crystal	space group	case	method	remark	ΔE$_{sub}$ [eV]
cesium rubidium yttrium iodide CsRb$_{2}$YI$_{6}$	R3	Te incorporated on the I sublattice (site 1 of 2), 1 in 18	MS-B86bl	doubtful: it includes the strain energy of another functional's geometry	2.00
intermetallic MnGa	R$\bar{3}$m	Hg incorporated on the Ga sublattice (site 2 of 3), 1 in 13	HSE06 hybrid DFT	doubtful: it includes the strain energy of another functional's geometry	0.00
Mg$_{2}$Ge$_{2}$PAs$_{3}$	C2	Si incorporated on the Ge sublattice, 1 in 8	SCAN+rVV10	doubtful: it includes the strain energy of another functional's geometry	-0.32
Ca2PtO4	Pbam	S substituting for O (next to 2 Pt), 1 in 16	SevenNet-0 (machine-learned potential)	-	2.19
Nb3B2	P4/mbm	Cd substituting for Nb (12-fold site), 1 in 18	DFT (PBEsol)	-	1.98
orthorhombic Sb2Se3	Pnma	I substituting for Se (3-fold site), 1 in 24	r²SCAN+D3(BJ)	-	0.38
Mo	Im-3m	Ce substituting for Mo, 1 in 32	DFT (PBEsol)	doubtful	1.32
Ga$_{4}$NAs$_{2}$Sb	I$\bar{4}$	P incorporated on the N sublattice, 1 in 4	DFT-LDA	doubtful: it includes the strain energy of another functional's geometry	-0.08
cesium gold sulfide CsAu$_{3}$S$_{2}$	P$\bar{3}$m1	Cl incorporated on the S sublattice, 1 in 12	r²SCAN+D3(BJ)-ATM	-	0.76
barium magnesium arsenide Ba$_{3}$Mg$_{2}$As$_{4}$	C2/m	Sr incorporated on the Ba sublattice (6-fold site), 1 in 12	HSE06 hybrid DFT	doubtful: it includes the strain energy of another functional's geometry	0.04
strontium magnesium iodide SrMg$_{2}$I$_{6}$	-	Cl incorporated on the I sublattice (next to 2 Mg and 1 Sr) in a sheet, 1 in 18	HSE06 hybrid DFT	-	-0.86
Y5Si3	P63/mcm	La substituting for Y (8-fold site), 1 in 20	PET-OMAD-S (machine-learned potential)	-	0.72
tantalum germanide TaGe$_{2}$	P3$_{2}$12	Sb incorporated on the Ge sublattice, 1 in 18	HSE06 hybrid DFT	-	0.94
calcium tantalum oxide Ca$_{2}$Ta$_{2}$O$_{7}$	Fd$\bar{3}$m	Ga incorporated on the Ca sublattice, 1 in 8	SG4	doubtful: it includes the strain energy of another functional's geometry	4.51
intermetallic CrCuAl$_{2}$	P4/mmm	Ni incorporated on the Cr sublattice, 1 in 8	MACE-MPA-0 (machine-learned potential)	-	-0.97
roquesite (CuInS$_{2}$)	-	Cr incorporated on the In sublattice, 1 in 8	PET-OMat-S (machine-learned potential)	-	0.65